First-principles data

LiAlMo<sub>2</sub>O<sub>8</sub> in P-1, hole carriers
functional: HSE06 + spin-orbit coupling
remark: The holes are so heavy that they may hop rather than move in bands, which the calculation assumes
Seebeck coefficient S at T = 900 K and doping concentration 1e+18 cm⁻³: 882 μV/K
Seebeck coefficient S at T = 900 K and doping concentration 1e+19 cm⁻³: 683 μV/K
Seebeck coefficient S at T = 900 K and doping concentration 1e+20 cm⁻³: 485 μV/K
Seebeck coefficient S at T = 900 K and doping concentration 1e+21 cm⁻³: 286 μV/K

beta-Mn-type Pd<sub>3</sub>Ag<sub>2</sub>S
functional: DFT (r2SCAN)
pressure derivative of the highest mode frequency: 6.4 cm-1/GPa
−∂ln ν/∂ln V for the topmost phonon mode: 2.01
minimum mode Grüneisen parameter for frequencies at or above 50 cm-1: 0.6
bulk modulus of elasticity: 124 GPa